Compound  Symmetry  Method  Result
BaFeTeO6  No. 149  r2SCAN+U shifted to the HSE06 gap  long-wavelength refractive index 2.15; electronic part of the relative permittivity (ε_el) 4.64; real part of the complex refractive index at 589 nm 2.08; long-wavelength birefringence 0.361; birefringence Δn at 589 nm 1.479; photon energy hν at the 1 per micron onset of direct absorption 1.60 eV
La5RhTe4  No. 139  r2SCAN+rVV10  shear modulus 28.3 GPa; Young's modulus (Y) 72.7 GPa; Poisson coefficient 0.29; theoretical density 6.68 g/cm3; bulk modulus of elasticity 56.4 GPa; universal anisotropy 2.0
K3ZnMn2F9  No. 164  r2SCAN+U shifted to the HSE06 gap  photon energy hν at the 1 per micron onset of direct absorption 5.66 eV; calculated absorption onset relative to the band gap 0.73 eV; photon energy hν at the 10 per micron onset of direct absorption 7.88 eV; α_direct at λ = 589 nm 0.00 per μm; limiting efficiency of a 0.5-micrometre-thick solar cell based on the direct absorption spectrum 0.0 %
Ag(HF2)F3  No. 2  r2SCAN+rVV10  effective hole mass for density of states calculations 3.2 m_e; N_v at 300 K 1.4e+20 per cm³; energy offset ΔE to the next same-spin valence band 0.03 eV